Within HSE, rhombohedral ordered Rb0.8Na0.2H [R-3m] is found to have a calculated least direct gap of 3.94 eV and a calculated band gap with spin-orbit coupling of 3.88 eV.
trigonal ordered Sc4.5In1.5N [P-3m1] was studied in r²SCAN (remark: metallic, and in good metals electrons carry most of the heat), where its bulk over shear modulus equals 1.61, its longitudinal sound speed equals 5.89 km/s, its transverse sound speed equals 3.43 km/s, its mean sound speed equals 3.81 km/s, its Debye temperature equals 422 K and its minimum lattice thermal conductivity equals 0.99 W/(m K).
orthorhombic LaCu7Zn5 [Imm2] was studied in r²SCAN, where its states at the Fermi level per eV per atom of its element (La 5d) equals 1.29, its states at the Fermi level per eV per atom of its element (La 4f) equals 0.073, its states at the Fermi level per eV per atom of its element (Cu 3d) equals 0.097 and its states at the Fermi level per eV per atom of its element (Zn 3d) equals 0.011.
hexagonal MgNiAl9 [P6_3/mmc] was studied in r²SCAN, where its width of hyperbolic range equals 0.00 eV and its mean interband ε2 from 800 to 2500 nm equals 77.
monoclinic Mg2CdO3 [Cc] was studied in r²SCAN, where its mean Bader charge (Mg) equals 1.73 e, its mean Bader charge (Cd) equals 1.15 e and its mean Bader charge (O) equals -1.54 e.
monoclinic PuBr2Cl6 [C2/c] was studied in r2SCAN+rVV10, where its electrons per atom (filled shells, Pu 6d) equals 2.2, its electrons per atom (filled shells, Pu 5f) equals 4.9, its band centre from the valence band top (filled shells, Pu 5f) equals -1.68 eV, its electrons per atom (filled shells, Br 4p) equals 4.9, its band centre from the valence band top (filled shells, Br 4p) equals -1.82 eV and its electrons per atom (filled shells, Cl 3p) equals 5.2.
Within r2SCAN+rVV10, monoclinic Na2BiInSe4 [P2/m] is found to have a volume of 25.1 Å³/atom.
Within r2SCAN+rVV10, orthorhombic ZnN6O14 [Fdd2] is found to have a mean electron effective mass of 49.00 m_e.
monoclinic SrNiF5 [P2_1/c] was studied in r2SCAN+U, where its mean field temperature equals 171 K, its Curie Weiss temperature equals -177 K, its magnon bandwidth equals 88 meV, its fastest magnon speed equals 55 km/s and its slowest magnon speed equals 0.64 km/s.
Within r²SCAN, monoclinic Cs5BiMo4O16 [C2/c] is found to have a nearest neighbours (Mo–O) of 1.74 Å, a nearest neighbours (Bi–O) of 2.20 Å and a nearest neighbours (Cs–O) of 2.88 Å.
CsCl-type neptunium arsenide was studied in r²SCAN, where its interband ε2 (0.5 eV) equals 40, its interband ε2 (0.75 eV) equals 33, its interband ε2 (1 eV) equals 18, its interband ε2 (1.25 eV) equals 15, its interband ε2 (1.5 eV) equals 15 and its interband ε2 (2 eV) equals 15.
monoclinic La2Zr3Sn4 [P2_1/c] was studied in r²SCAN, where its states at Fermi level with spin-orbit coupling equals 0.69 per eV per atom.
Within r2SCAN+rVV10, orthorhombic K2CaI4 [Pbam] is found to have a nearest neighbours (Ca–I) of 3.08 Å and a nearest neighbours (K–I) of 3.45 Å.
Cr2Th3N6 [I4/mmm] was studied in r²SCAN, where its calculated band gap equals 0.00 eV.
monoclinic Sr2CaPbSe4 [P2/m] was studied in HSE, where its calculated least direct gap equals 2.97 eV, its calculated band gap with spin-orbit coupling equals 2.51 eV and its calculated least direct gap with spin-orbit coupling equals 2.57 eV.
Within r2SCAN+rVV10, orthorhombic ordered FrI0.75Cl0.25 [Cmmm] is found to have an electrons per atom (filled shells, I 5p) of 5.7, a band centre from the valence band top (filled shells, I 5p) of -0.38 eV, an electrons per atom (filled shells, Cl 3p) of 5.8 and a band centre from the valence band top (filled shells, Cl 3p) of -1.08 eV.
Ti2MnIr2AgAl2 [P-4m2] was studied in r²SCAN, where its nearest neighbours (Ti–Ir) equals 2.58 Å, its nearest neighbours (Ti–Mn) equals 2.58 Å, its nearest neighbours (Ir–Al) equals 2.61 Å, its nearest neighbours (Mn–Al) equals 2.61 Å and its nearest neighbours (Ag–Al) equals 2.68 Å.
FeIrCuZn [I-4m2] was studied in HSE, where its calculated band gap equals 0.00 eV.
tetragonal Ta5VSn2 [P-4m2] was studied in r2SCAN + spin-orbit coupling, where its magnetic anisotropy constant equals -1.51 MJ/m³ and its magnetic anisotropy energy equals -1.4 meV per magnetic atom.
Within r²SCAN, tetragonal Sr2Mg4GaSn3 [P-4m2] is found to have a mean Bader basin volume (Sr) of 22.1 Å³, a mean Bader basin volume (Mg) of 8.2 Å³, a mean Bader basin volume (Ga) of 35.5 Å³ and a mean Bader basin volume (Sn) of 52.4 Å³.
rhombohedral Mn3SnCl8 [R-3m] was studied in r2SCAN+U+rVV10, where its band centre from the valence band top (filled shells, Cl 3p) equals -3.26 eV.
tetragonal ordered Cs0.5Rb0.5SeH [I4/m] was studied in r2SCAN+rVV10 shifted to the HSE06 gap, where its refractive index at long wavelengths equals 1.93, its electronic permittivity equals 3.71, its refractive index at 589 nm equals 2.00, its birefringence at long wavelengths equals 0.106, its birefringence at 589 nm equals 0.126 and its Abbe number equals 19.
Heusler Cu2ZrAl [Fm-3m] was studied in r²SCAN, where its bulk modulus equals 141 GPa.
orthorhombic ScCuAu2 [Pmmn] was studied in r²SCAN, where its width of hyperbolic range equals 0.00 eV and its mean interband ε2 from 800 to 2500 nm equals 31.
Within r²SCAN, cubic MgHfNiCu [F-43m] is found to have a states at Fermi level with spin-orbit coupling of 0.62 per eV per atom and a cohesive energy with spin-orbit coupling of 4.27 eV/atom.
orthorhombic Lu3Cu4Si4 [Immm] was studied in r²SCAN, where its colour CIELAB (L*) equals 75, its colour CIELAB (a*) equals 3, its colour CIELAB (b*) equals 1 and its colour CIELAB (C*) equals 3.
trigonal K3Li2VF8 [P-3m1] was studied in r2SCAN+U, where its hole mass (in the ab plane) equals 16 m_e.
Within r²SCAN, tetragonal RbPb2Nb3O10 [P4/mmm] is found to have a formation energy of -2.48 eV/atom.
rhombohedral Sc2CF2 [R-3m] was studied in r2SCAN + spin-orbit coupling, where its valence spin splitting equals 0.00 meV, its valence spin splitting coefficient α equals 0.00 eV Å, its conduction spin splitting equals 0.00 meV and its conduction spin splitting coefficient α equals 0.00 eV Å.
La2BiS [R-3m] was studied in r2SCAN+rVV10, where its interband ε2 (3 eV) equals 9.1 and its interband ε2 (5 eV) equals 7.3.
tetragonal MgHfZr [I4mm] was studied in r²SCAN, where its resistivity times mean free path along worst axis equals 42.7 ×10⁻¹⁶ Ω m².
cubic AlTi3N4 [Pm-3m] was studied in r²SCAN, where its states at the Fermi level per eV per atom of its element (Al 3p) equals 0.002, its states at the Fermi level per eV per atom of its element (Ti 3d) equals 0.85 and its states at the Fermi level per eV per atom of its element (N 2p) equals 0.077.